Zn6Se3TeS2 (space group P2, #3) by PBE+rVV10L+U (remark: doubtful: it includes the strain energy of another functional's geometry) => E_mix (ref. Zn2SeTe and Zn2SeS, both P2) 14.58 meV/atom